First-principles data

compound & theory & work of interfacial separation [J/m^2] & shortest interatomic distance across the interface [Å] & interface dipole barrier [eV] \\
\hline
BiInO$_3$(110) with a MoO$_3$(100) overlayer & r2SCAN+rVV10 & 0.296 & 2.73 & 1.97 \\